According to r²SCAN, triclinic LiAgGeO$_2$ in P1, #1 has a density of 6.46 g/cc, an energy above the convex hull of competing phases of 46 meV/atom, a cohesive energy (E$_{coh}$) of 4.31 eV per atom and a D(E$_F$) of 0.07 per eV per atom.
According to r²SCAN+U+rVV10, triclinic Mg$_2$MnSnO$_6$ in P-1, #2 has a ΔE$_f$ of -2.38 eV per atom.